{"compound": "an Al vacancy near the interface of SiO2 on the polar faces of Al0.25Ga0.75N", "system": "5.8 Å into the Al0.25Ga0.75N from interface 1, the metal face, (0001), of Al0.25Ga0.75N against SiO2, at a site bonded to 4 N", "method": "HISS", "remark": "one site in one model; a metastable level in HSE06; the defect moves or rebonds away from this site; not converged with the cell's size; a broken-symmetry spin state; the same calculation in HSE06 missed its lab check", "+2/+1 trap level above the Al0.25Ga0.75N valence band edge [eV]": 1.27}